Calculated properties

formula & space group & system & functional & remark & result & observed \\
\hline
monoclinic RbCuSeTe2 & C2/c, no. 15 & - & r²SCAN & - & softest optical mode frequency at q = 0 (negative if unstable) -27.77 cm⁻¹ & - \\
trigonal SnGeSSe3 & P3m1, no. 156 & - & rVV10 & - & elastic modulus C44 7.84 GPa; VRH Poisson's ratio 0.311 & - \\
rhombohedral LiBrF6 & R-3m, no. 166 & - & PBEsol & - & elastic modulus C11 7.41 GPa; elastic modulus C12 2.94 GPa; elastic modulus C13 5.69 GPa; elastic modulus C33 55.07 GPa; elastic modulus C44 3.30 GPa & - \\
rutile-type zirconia & - & - & PET-MAD-S 1.6 (machine-learned potential) & - & average κ_L at 300 K 17.35 W m⁻¹ K⁻¹; lattice thermal conductivity κ_⊥ (normal to c) at 300 K 15.24 W m⁻¹ K⁻¹; c-axis lattice thermal conductivity at 300 K 21.57 W m⁻¹ K⁻¹; mean κ_lat of the monoisotopic crystal at T = 300 K 17.60 W m⁻¹ K⁻¹ & ZrO2 (phase not stated): thermal conductivity 0.0209 W/(cm K), thermal conductivity 2 W/(m K) (typical value), thermal conductivity 2.1 W/(m K) (ceramic, 298 K) \\
trigonal AuSbAs & P3m1, no. 156 & - & PBEsol & - & softest optical mode frequency at q = 0 (negative if unstable) 73.47 cm⁻¹ & - \\
trigonal In4Al2PSb5 & P3m1, no. 156 & - & r²SCAN & - & softest optical mode frequency at q = 0 (negative if unstable) 25.23 cm⁻¹ & - \\
NaLiPdF6 & P312 & - & PBEsol & - & total (electronic + ionic) dielectric constant 5.1 & - \\
monoclinic CdZn2Se2S & Cc, no. 9 & - & MS-B86bl & doubtful: it includes the strain energy of another functional's geometry & formation energy per atom -0.62 eV atom⁻¹ & - \\
tetragonal HfSc3Ta4Ga4 & I4mm, no. 107 & -4.5% strain along [100], no Poisson relaxation & PBEsol & without LO-TO splitting & highest-frequency Γ mode without LO–TO splitting 285 cm⁻¹ & - \\
In4Se5S & Cm & +2.4% uniaxial strain along [010] & HSE06+D3(BJ) & - & theoretical bandgap 0.93 eV & - \\
AuAgCuZn & F-43m & - & WC & - & mean atomic volume 14.6 Å³/atom & - \\
orthorhombic KLiCu2Br4 & I222, no. 23 & uniaxially strained by +1% along [010] & HISS & - & softest optical mode frequency at q = 0 (negative if unstable) 30.65 cm⁻¹ & - \\
trigonal CdZn5S4Se2 & P3m1, no. 156 & [0001]–[11-20] shear strain: +6.75% & r²SCAN & - & theoretical direct band gap 1.865 eV & - \\
tetragonal sodium tetrafluoroaurate & I4/mcm, no. 140 & - & PBEsol & - & softest optical mode frequency at q = 0 (negative if unstable) 52.73 cm⁻¹ & - \\
HfTi2In & P4/mmm & - & PET-MAD-S 1.6 (machine-learned potential) & without LO-TO splitting & highest-frequency Γ mode without LO–TO splitting 258 cm⁻¹ & - \\
rhombohedral K2ZnGeCl6 & R3, no. 146 & - & HSE06 & - & cell parameter a 7.278 Å; c 22.29 Å; crystallographic density D_x 2.090 g/cm³; mean nearest-neighbour distance 2.460 Å; minimum first-shell distance around Zn 2.192 Å; longest Zn bond length in the first coordination shell 2.192 Å & - \\
orthorhombic TiAuZnAl & Pmmm, no. 47 & keeping the TiAuZnGa lattice & r²SCAN & - & theoretical bandgap 0.00 eV & - \\
tetragonal calcium fluoroberyllate & I41/a, no. 88 & [110]–[001] shear strain: +3.6% & optPBE-vdW & - & theoretical bandgap 8.07 eV & - \\
hexagonal cesium orthoborate & P63/m, no. 176 & - & LDA & - & formation energy per atom -2.06 eV atom⁻¹ & - \\
Ti3MoSi2 & P-3m1 & - & PBEsol & - & intrinsic resistivity at 300 K 62.6 μΩ cm & - \\
rhombohedral ZrNbC2 & R-3m, no. 166 & - & PET-OMat-S (machine-learned potential) & - & mean atomic volume 12.2 Å³/atom & - \\
monoclinic Be2Cd2ZnHgS6 & Cm, no. 8 & [100]–[010] shear strain: +0.75% & PBEsol & doubtful & average ε_∞ 6.561; direction-averaged n(0) 2.562 & - \\
tetragonal VNb3 & P4/mmm, no. 123 & - & HSE12 & - & mean atomic volume 16.7 Å³/atom & - \\
tetragonal SrCuO2 & - & - & PBEsol & - & mean atomic volume 12.9 Å³/atom & - \\
Sr2MgIn3 & Cm & - & r²SCAN & - & electron-phonon coupling constant λ 0.299; electronic mean free path at T = 300 K 8.220 nm & - \\
rhombohedral Ba2Al3Ag & R-3m, no. 166 & - & PBEsol & - & mean atomic volume 24.6 Å³/atom & - \\
tetragonal Cs2TaOBrCl4 & I4mm, no. 107 & - & r2SCAN+D3(BJ)-ATM & - & softest optical mode frequency at q = 0 (negative if unstable) 14.80 cm⁻¹; average ε_∞ 2.836; direction-averaged n(0) 1.684; birefringence n_∥ − n_⊥ relative to the optic axis -0.038 & - \\
tetragonal LuSc3In4 & I4/mmm, no. 139 & - & PBEsol & - & mean atomic volume 22.2 Å³/atom & - \\
rhombohedral CdAlAsS & R3m, no. 160 & keeping the CdGaAsS lattice & LDA (VWN) & - & theoretical direct band gap 0.974 eV & - \\
monoclinic Sr2Hf3S8 & C2/m, no. 12 & at a pressure of 2 GPa & r²SCAN & without LO-TO splitting & highest-frequency Γ mode without LO–TO splitting 370 cm⁻¹ & - \\
trigonal NbSn3S8 & P-3m1, no. 164 & - & optPBE-vdW & - & mean atomic volume 23.8 Å³/atom & - \\
tetragonal Sc2MnAuC & P4/mmm, no. 123 & at a pressure of 2 GPa & r²SCAN & not the ground state & mean atomic volume 15.9 Å³/atom & - \\